Simulation summary

Task: estimate the r2SCAN+rVV10 on rev-vdW-DF2 geometries result for an ordered monolayer of the alcohol C8H18O (R-OH → RO* + ½ H2, R = octyl) on Pt(111) (clean surface) (remark: not checked against measurements; a small difference, which magnifies errors).
Answer: ΔE<sub>rxn</sub> per additional molecule for a coverage change from 3.75 to 4.28 nm⁻² (exothermic if negative) 0.5 eV and ΔE<sub>rxn</sub> per additional molecule for a coverage change from 4.28 to 5.00 nm⁻² (exothermic if negative) -0.7 eV

Q: What does optB88-vdW on rev-vdW-DF2 geometries give for an ordered monolayer of the phosphonic acid C11H23O3P (R-PO(OH)2 → RPO3H* + H*, R = undec-10-enyl, H* on a surface anion) on bare rutile TiO2(110) (remark: not checked against measurements; sensitive to the slab's thickness; a small difference, which magnifies errors; at one density or more, not every molecule is bonded to the surface; at one density or more, protons moved, so the layer isn't quite the equation's product)?
A: The ΔE<sub>rxn</sub> per additional molecule for a coverage change from 3.49 to 5.23 nm⁻² (exothermic if negative) is -2.2 eV.